Q: What does r2SCAN give for monoclinic BeZn3Te2S2 in C2?
A: The mean distance from Te to its 4 nearest neighbours is 2.582 Å and the mean distance from S to its 4 nearest neighbours is 2.307 Å.

Q: What does r2SCAN give for Cu2HgSiSTe3 in Cm?
A: The mean distance from Te to its 4 nearest neighbours is 2.635 Å.